First-principles data

HSE06 gives the (100) LaNb2Al4 surface (I4/mmm) (thickness t = 14.0 Å) a calculated band gap of 0.00 eV.